Computed values

We ran r²SCAN shifted to the HSE06 gap + spin-orbit coupling on AlPo (P63/mmc) and found that its refractive index at long wavelengths is 3.12, its electronic permittivity is 9.75, its refractive index at 589 nm is 3.74, its birefringence at long wavelengths is 0.288, its birefringence at 589 nm is 0.550 and its onset of direct absorption at 1 per μm is 1.24 eV.

When Au1 La1 O1 Te1 (Cmme, #67) is calculated with r²SCAN shifted to the HSE06 gap, the refractive index at long wavelengths is 2.87, the electronic permittivity is 8.26, the refractive index at 589 nm is 3.30, the birefringence at long wavelengths is 0.117, the birefringence at 589 nm is 0.281 and the onset of direct absorption at 1 per μm is 2.19 eV.

We ran r²SCAN shifted to the HSE06 gap on the scandium tungsten oxide Sc2W3O12 (Pbcn, #60) and found that its refractive index at long wavelengths is 1.78, its electronic permittivity is 3.17, its refractive index at 589 nm is 1.81, its birefringence at long wavelengths is 0.009, its birefringence at 589 nm is 0.010 and its Abbe number is 34.

We ran r²SCAN+rVV10 shifted to the HSE06 gap on the barium bismuth gold telluride BaBiAuTe3 (P21/m, #11) and found that its refractive index at long wavelengths is 3.49, its electronic permittivity is 12.2, its refractive index at 589 nm is 4.55, its birefringence at long wavelengths is 0.222, its birefringence at 589 nm is 0.652 and its onset of direct absorption at 1 per μm is 1.51 eV.